Calculations on orthorhombic TiSiO₄ (Pmma, No. 51) with GGA-PBEsol (remark: doubtful) yield a hole effective mass (harmonic mean over directions) of 1.273 m0.
Calculations on Ba3V2Ge4O14 (C2) with PBE+U yield a lattice parameter along the a axis of 15.13 Å, a lattice parameter b of 8.332 Å, a cell length c of 5.434 Å and a cell angle beta (conventional cell) of 92.00 degrees.